Calculated properties

Calculations on a freestanding (211)-oriented antipolar Pbca Hf0.5Zr0.5O2 thin film with a thickness of 5 cation layers (hkl relative to a 10.0 Å × 5.2 Å × 5.1 Å cell, alternating Hf and Zr cation planes, each surface covered with 8 H2O per 90 Å² cell) with r2SCAN+rVV10 (remark: not checked against measurements; some molecules are loosely bound and turn easily; sensitive to the arrangement of H) yield a ⟨d(OH–cation)⟩ for OH shared by 2 cations (higher-vacuum-level surface) of 2.15 Å, an average Bader charge of OH bonded to 2 cations on the surface with the higher vacuum level of -0.69 e, a ⟨d(OH–cation)⟩ for OH shared by 3 cations (higher-vacuum-level surface) of 2.27 Å, an average Bader charge of OH bonded to 3 cations on the surface with the higher vacuum level of -0.70 e, a mean Bader charge of H2O bound to no cations (at the face with the higher vacuum level) of 0.00 e and an average bond length of H2O bonded to 1 cation on the surface with the higher vacuum level of 2.28 Å.
Calculations on a free-standing (001) film of 3 cation layers cut from polar orthorhombic (Pca21) HfO2 (polar axis c, with 1 × (OH⁻ added on the positive face and H⁺ added on the negative face) per 26 Å² cell) with r2SCAN+rVV10 (remark: not checked against measurements) yield an avg. OH–cation bond length (CN 2, negative polar face) of 2.17 Å and a mean Bader charge on OH bonded to 2 cations at the negative polar face of -0.67 e.
Calculations on a free-standing (111) film of 5 cation layers cut from polar orthorhombic (Pca21) ZrO2 (polar axis c, with 1 × (OH⁻ added on the positive face and H⁺ added on the negative face) per 46 Å² cell) with r2SCAN+rVV10 (remark: not checked against measurements) yield an average M–OH distance for OH bridging 2 metal centers on the P+ side of 2.27 Å and a mean net charge from Bader analysis of OH with 2 cation neighbours on the polarisation's positive face of -0.70 e.